Computed values

formula & space group & method & computed band gap [eV] \\
\hline
ZnAl2TiN4 & R3m, rhombohedral & HSE06 & 2.2 \\
RbTl2GaF6 & Fm-3m, cubic & r²SCAN & 5.1 \\
Rb3Y2CrO6 & C2/m, monoclinic & r²SCAN & 2.7 \\
PdF4 & R3, rhombohedral & HSE06 & 3.0 \\